Calculated properties

Sn₃AsO₄F₃ (R3) was studied in SevenNet-0 (machine-learned potential), where its elastic stiffness c44 equals 12.34 GPa, its polycrystalline Poisson's ratio ν (Hill average) equals 0.118, its longitudinal wave velocity of the polycrystalline aggregate equals 2.272 km/s, its isotropic aggregate VS equals 1.495 km/s and its Debye temperature from elastic constants equals 180.0 K.
Within PET-OMat-S (machine-learned potential), KCdP (P63/mmc) is found to have an atomic volume of 29.0 Å³ per atom.
Cu₈SeO₃ (F4̄3m) was studied in vdW-DF3-opt1, where its atomic volume equals 15.0 Å³ per atom.
Mg₆TeS₅ (Pm) was studied in PBEsol, where its static relative permittivity equals 7.2.
Within PBEsol, RuPb₂ (I4/mcm) is found to have a Debye temperature from elastic constants of 224.6 K.
In₂Al₅Sb₇ (R3m) was studied in r2SCAN+D4, where its directionally averaged hole effective mass (harmonic mean) equals 0.178 m_0.
SrCaI₄ (P2/m) (+2% equibiaxial strain in (100)) was studied in HSE06+D3, where its lowest zone-center optical phonon frequency (negative if imaginary) equals 34.47 cm-1.
Within r2SCAN, SrAgNiZn (R3m) (in the unit cell of SrIrNiZn) is found to have an electronic density of states near the Fermi level (within about 0.2 eV) of 0.429 states/eV per atom, a Fermi-surface average of vF of 5.120 10⁵ m/s, a directionally averaged bare plasma frequency of 4.147 eV, an intraband plasma frequency ωp (E ∥ ab) of 4.854 eV, a Drude plasma energy ħω_p along the c axis of 2.115 eV and a direction-averaged ρλ of 18.16 10⁻¹⁶ Ω m².
Sc₄BiSb₃Te₄ (I4mm) was studied in PET-OMat-S (machine-learned potential), where its G_Hill equals 27.51 GPa, its Hill Young's modulus EH equals 69.89 GPa, its elastic stiffness c11 equals 126.7 GPa, its elastic stiffness c12 equals 15.23 GPa, its elastic stiffness c13 equals 21.25 GPa and its elastic stiffness c33 equals 91.21 GPa.
MgTi₅ (P6̄m2) (P = 10 GPa) was studied in PBEsol, where its electronic density of states near the Fermi level (within about 0.2 eV) equals 0.964 states/eV per atom.
Al₄PN₃ (Pm3̄m) was studied in AFQMC, where its K0 equals 198 GPa.
Within PBEsol, MoAs₂ (P6̄m2) is found to have a lowest zone-center optical phonon frequency (negative if imaginary) of 174.4 cm-1.